Computed values

Calculations on an N atom (bonded to 2 C and Hf; N-C 1.45 to 1.46 Å, N-Hf 2.06 Å) of intact adsorbed Hf(NEtMe)4 on bare Cu(111) (coverage 0.67 per nm²) with r²SCAN ΔSCF on r²SCAN+rVV10 geometries (remark: not checked against measurements; the hole is probably overscreened in this small cell; a charge-transfer final state, so the main line may lie higher) yield a core-level N 1s binding-energy shift (relative to N bonded to 2 C and Hf in gaseous Hf(NEtMe)4, after adding the adsorbate-free surface's work function) of 0.02 eV and a final-state (screening) part of the N 1s shift (relative to N bonded to 2 C and Hf in gaseous Hf(NEtMe)4, after adding the adsorbate-free surface's work function) of -1.46 eV.
With r²SCAN ΔSCF on HSE06 geometries, we obtain for an N atom (bonded to 1 O at 1.49 Å and 2 Ga at 1.94 to 1.95 Å; bonded to the added O; 1.0 Å into the GaN from the interface at the Ga face (0001) of GaN) at a Ga dangling bond (backed by three N) with added O (charge +1; 0.3 Å into the GaN from the interface at the Ga face (0001) of GaN) in a stack of GaN/SiO₂ heterostructure formed on the polar surfaces of GaN (remark: atoms' shifts narrowly missed their lab check; one small model of the interface) a core-level N 1s binding-energy shift (relative to the same atom without the defect) of 1.92 eV.
Calculations on an N atom (in C4H12N, which has no bond to the surface; bonded to 2 H and 2 C; donating 2 H bonds to O) of reacted HNEt2 (turned into C4H12N (with H from the slab, with no bond to the surface)) on α-SiO₂(0001) (quartz) with 9.7 geminal Si–OH groups per nm² (adsorption density 0.70 nm⁻²) with HSE06 ΔSCF on r²SCAN+rVV10 geometries (remark: not checked against measurements; other products may be lower) yield a core-level N 1s binding-energy shift (relative to N bonded to H and 2 C in gaseous HNEt2) of 2.32 eV.
With PBEsol ΔSCF on r²SCAN geometries, we obtain for a vacancy–Ti defect pair (v_N–Ti_Si) in beta-Si₃N₄ (charge +3, on the N site with 3 Si at 1.73 Å, atom: N with 2 Si at 1.73 Å and 1 Ti at 1.86 Å, 1.9 Å from the defect) (remark: such values missed their lab check) a core-level N 1s binding-energy shift (relative to the same site in the perfect crystal) of 0.99 eV and a core-level N 1s binding-energy shift (relative to the mean over N's sites in the perfect crystal) of 1.08 eV.
With r²SCAN ΔSCF on r²SCAN+rVV10 geometries, we obtain for an N atom (in F2N; bonded to 2 F, and to Ge of the surface) of reacted NF3 (split into F2N (on Ge) and F (on Si)) on Si₀.₅Ge₀.₅(100) passivated with OH on the Si end and H on the Ge end of every dimer, switching sides from one dimer to the next in the row (adsorption density 0.82 nm⁻²) (remark: not checked against measurements; one random arrangement of the alloy; other products may be lower; less sure, as electrons probably drifted into a level that the hole pulls down) a core-level N 1s binding-energy shift (relative to N bonded to 3 F in gaseous NF3) of -7.99 eV and a final-state (screening) part of the N 1s shift (relative to N bonded to 3 F in gaseous NF3) of -3.83 eV.
Calculations on an N atom (bonded to 1 H at 1.00 Å and 2 Si at 1.67 to 1.73 Å; bonded to the added H; 3.9 Å into the amorphous Si3N4 from the interface at the N face (000-1) of Al0.25Ga0.75N) at interstitial H (charge +1; 4.7 Å into the amorphous Si3N4 from the interface at the N face (000-1) of Al0.25Ga0.75N) in a stack of Al₀.₂₅Ga₀.₇₅N/Si₃N₄ heterostructure formed on the polar surfaces of Al₀.₂₅Ga₀.₇₅N with HSE06 ΔSCF (remark: atoms' shifts narrowly missed their lab check; one small model of the interface) yield a core-level N 1s binding-energy shift (relative to the same atom without the defect) of 0.77 eV.
Calculations on an N atom (in C2H6N; bonded to 2 C, and to Ti of the surface) of the adsorbed product of the step Sn(NMe2)4 → Sn(NMe2)3* + NMe2* on bare, unpassivated (100) TiN (adsorption density 0.86 nm⁻²) with RPBE ΔSCF on r²SCAN+rVV10 geometries (remark: not checked against measurements; the product may have lower forms; the hole is probably overscreened in this small cell) yield a core-level N 1s binding-energy shift (relative to N bonded to 2 C and Sn in gaseous Sn(NMe2)4, after adding the adsorbate-free surface's work function) of -2.79 eV.
Calculations on an N atom (in C4H12N2Sn; bonded to 2 C and Sn) of reacted Sn(NMe2)4 (split into C4H12N2Sn (on Al and N), C2H6N (on Al and N) and C2H6N (on Al)) on bare, unpassivated (101̄0) AlN (adsorption density 0.59 nm⁻²) with PBEsol ΔSCF on r²SCAN+rVV10 geometries (remark: not checked against measurements; other products may be lower) yield a core-level N 1s binding-energy shift (relative to N bonded to 2 C and Sn in gaseous Sn(NMe2)4) of -1.31 eV.
With HSE06 ΔSCF on r²SCAN+rVV10 geometries, we obtain for an N atom (bonded to 2 C and Zr; one of 2 alike) of intact adsorbed Zr(NEtMe)4 on bare (1̄11) surface of monoclinic ZrO₂ (adsorption density 0.75 nm⁻²) (remark: not checked against measurements) a core-level N 1s binding-energy shift (relative to N bonded to 2 C and Zr in gaseous Zr(NEtMe)4) of -0.50 eV.
Calculations on an N atom (in F2N; bonded to 2 F, and to As of the surface) of reacted NF3 (split into F2N (on As) and F (on Ga and In)) on bare, unpassivated (110) In₀.₅Ga₀.₅As (adsorption density 0.69 nm⁻²) with PBEsol ΔSCF on r²SCAN+rVV10 geometries (remark: not checked against measurements; the alloy is an ordered stand-in; other products may be lower; less sure, as electrons probably drifted into a level that the hole pulls down) yield a core-level N 1s binding-energy shift (relative to N bonded to 3 F in gaseous NF3) of -7.51 eV.
With PBEsol ΔSCF on r²SCAN+rVV10 geometries, we obtain for an N atom (in C6H14N; bonded to 2 C, and to In of the surface) of the adsorbed product of the step SiH3(NiPr2) → SiH3* + NiPr2* on bare, unpassivated (110) InAs (adsorption density 0.64 nm⁻²) (remark: not checked against measurements; the product may have lower forms) a core-level N 1s binding-energy shift (relative to N bonded to 2 C and Si in gaseous SiH3(NiPr2)) of -2.33 eV.
With PBEsol ΔSCF on r²SCAN+rVV10 geometries, we obtain for an N atom (in C6H18N3V; bonded to 2 C and V; one of 3 alike) of the adsorbed product of the step Si-H* + V(NMe2)4 → Si-V(NMe2)3* + HNMe2 on Si(100)-(2×1) with the dangling bond of every dimer atom saturated by one H (adsorption density 0.85 nm⁻²) (remark: not checked against measurements; the product may have lower forms) a core-level N 1s binding-energy shift (relative to N bonded to 3 H in gaseous NH3) of -2.69 eV.
Calculations on an N atom (in C8H24N4Ta; bonded to 2 C and Ta, and to Hf of the surface; one of 2 alike) of the adsorbed product of the step O-H* + Ta(NMe2)5 → O-Ta(NMe2)4* + HNMe2 on monoclinic HfO₂(001) hydroxylated to 7.6 bridged OH groups/nm² (adsorption density 0.95 nm⁻²) with r²SCAN ΔSCF on r²SCAN+rVV10 geometries (remark: not checked against measurements; the product may have lower forms) yield a core-level N 1s binding-energy shift (relative to N bonded to 2 C and Ta in gaseous Ta(NMe2)5, a mean over 5 such atoms) of -0.07 eV, an initial-state part of the N 1s shift (relative to N bonded to 2 C and Ta in gaseous Ta(NMe2)5, a mean over 5 such atoms) of 1.01 eV and a final-state (screening) part of the N 1s shift (relative to N bonded to 2 C and Ta in gaseous Ta(NMe2)5, a mean over 5 such atoms) of -1.08 eV.
Calculations on a Sc–Ge defect pair (Sc_Ga–Ge_Ga) in GaN (charge +1, atom: N with 1 Ge at 1.86 Å, 2 Ga at 1.97 to 1.98 Å and 1 Sc at 2.10 Å, 1.9 Å from the defect) with PBEsol ΔSCF on r²SCAN geometries (remark: such values missed their lab check) yield a core-level N 1s binding-energy shift (relative to the perfect crystal) of 0.52 eV.
With r²SCAN ΔSCF on HSE06 geometries, we obtain for an N atom (bonded to 1 Al at 1.88 Å and 3 Ga at 1.92 to 1.95 Å; 3.4 Å from the defect's centre; 3.9 Å into the Al0.25Ga0.75N from the interface at the metal face (0001) of Al0.25Ga0.75N) at a Ga dangling bond (backed by three N) with Si in place of the Ga (charge 0; 0.5 Å into the Al0.25Ga0.75N from the interface at the metal face (0001) of Al0.25Ga0.75N) in a stack of Al₀.₂₅Ga₀.₇₅N/SiO₂ heterostructure formed on the polar surfaces of Al₀.₂₅Ga₀.₇₅N (remark: atoms' shifts narrowly missed their lab check; one small model of the interface) a core-level N 1s binding-energy shift (relative to the same atom without the defect) of -0.04 eV.
With LAK ΔSCF on r²SCAN geometries, we obtain for an N atom (bonded to 6 Ti at 2.11 to 2.27 Å; bonded to the added Ti; in the electrode's outer plane) at Ti on Al's site (2.2 Å into the amorphous Al2O3 from the electrode's outer plane) in a stack of sandwich of non-crystalline Al₂O₃ between TiN(001) slabs (oxygen content raised by 5.2 atoms per nm²) (remark: atoms' shifts narrowly missed their lab check; one small model of the interface; the stack has a lower, rebuilt form) a core-level N 1s binding-energy shift (relative to the same atom without the defect) of 0.27 eV.
With PBEsol ΔSCF on r²SCAN geometries, we obtain for an N atom (bonded to 5 Ti at 1.98 to 2.12 Å; 2.2 Å from the defect's centre; 1.0 Å into the electrode from the electrode's outer plane that the polarization points towards) at a Ti vacancy (2.3 Å into the electrode from the electrode's outer plane that the polarization points towards) in a stack of TiN(111)–orthorhombic Hf₀.₅Zr₀.₅O₂–TiN(111) sandwich structure with its oxygen content raised by 5.6 atoms/nm² (remark: atoms' shifts narrowly missed their lab check; one small model of the interface; the oxide has a head-to-head domain wall) a core-level N 1s binding-energy shift (relative to the same atom without the defect) of -0.62 eV, an initial-state part of the N 1s shift (relative to the same atom without the defect) of -0.56 eV and a final-state (screening) part of the N 1s shift (relative to the same atom without the defect) of -0.06 eV.
Calculations on an N atom (in CH3N; bonded to C, and to 3 Co of the surface) of the adsorbed product of the step NMe2* → NMe* + CH3* (earlier: NMe2 is adsorbed alone) on bare Co(0001) (coverage 1.19 per nm²) with PBEsol ΔSCF on r²SCAN+rVV10 geometries (remark: not checked against measurements; the product may have lower forms) yield a core-level N 1s binding-energy shift (relative to N bonded to H and 2 C in gaseous HNMe2, after adding the adsorbate-free surface's work function) of -2.55 eV.
With HSE06 ΔSCF, we obtain for an N atom (bonded to 3 Si at 1.73 to 1.85 Å; 2.6 Å from the defect's centre; 1.1 Å into the amorphous Si3N4 from the interface) at an O vacancy (charge 0; 0.4 Å into the amorphous SiO2 from the interface) in a stack of SiO₂/Si₃N₄ (remark: atoms' shifts narrowly missed their lab check; one small model of the interface) a core-level N 1s binding-energy shift (relative to the same atom without the defect) of -0.03 eV.
With HSE06 ΔSCF on r²SCAN+rVV10 geometries, we obtain for an N atom (in C8H25N4Zr; bonded to 2 C and Zr; one of 3 alike) of reacted Zr(NMe2)4 (turned into C8H25N4Zr (with H from the slab, on O)) on amorphous Al2O3 with 7.2 OH per nm² (coverage 0.45 per nm²) (remark: not checked against measurements; one small patch, and a learned potential made the glass; the surface is metastable, as it has a lower form; other products may be lower) a core-level N 1s binding-energy shift (relative to N bonded to 2 C and Zr in gaseous Zr(NMe2)4) of -0.57 eV.